When HfZrNi (Ima2) is calculated with r2SCAN, the CIELAB lightness L* is 82, the CIELAB a* (+ red, − green) is -2, the colour coordinate b* is 7 and the chroma (C*ab) is 7. When AlNi2Zr2Sb (I-42d, No. 122) is calculated with r2SCAN, the energy spacing of the two uppermost valence bands is 0.00 eV. We ran r2SCAN on Mn8Ge2B3 (Pmmn, No. 59) and found that its single-crystal elastic constant C44 is 92.3 GPa, its single-crystal elastic constant C55 is 105 GPa and its single-crystal elastic constant C66 is 133 GPa. When Ga2Cd3Cl8 (C2/m, No. 12) is calculated with r2SCAN with spin–orbit coupling, the energy separation of the spin-split valence bands is 0.00 meV, the spin-splitting parameter α of the valence band is 0.00 eV Å, the conduction band spin-splitting energy is 0.00 meV and the coefficient α of the linear-in-k spin splitting in the conduction band is 0.00 eV Å. When Cu2YbGe2 (I4/mmm, No. 139) is calculated with r2SCAN, the resistivity–mean free path product along the worst axis is 14.6 ×10⁻¹⁶ Ω m². We ran r2SCAN on CsPrSiO4 (P21/m) and found that its ⟨q_Bader⟩(Cs) is 0.88 e, its ⟨q_Bader⟩(Pr) is 2.24 e, its ⟨q_Bader⟩(Si) is 3.28 e and its ⟨q_Bader⟩(O) is -1.60 e. When Cu2BiLaO2Se2 (P4mm, No. 99) is calculated with r2SCAN with spin–orbit coupling, the r2SCAN+SOC band gap is 0.22 eV. When PbPd2Pr2 (P4/mbm, No. 127) is calculated with r2SCAN, the abs. cross section per particle volume (small sphere in water, 400–700 nm) is 14 μm²/μm³ and the abs. cross section per particle volume (small sphere in water, 700–1350 nm) is 6.6 μm²/μm³.